Computed values

## 4H-carborundum, Cl dopant on a C site neighboring a Si vacancy, 4H polytype, charge +2, spin 3/2, on the hexagonal site of Si and the quasi-cubic site of C, about Cs symmetry, nucleus: Cl with 3 Si at 2.29 to 2.34 Å, part of the defect, 3.04 Å from the atom with the most spin
PBEsol on HSE06 geometries results
remark: a state with opposed spins is lower; the ground state is unsure
eQV_zz/h for ³⁵Cl: 11.5 MHz
Voronoi spin population of the atom: 0.070 electrons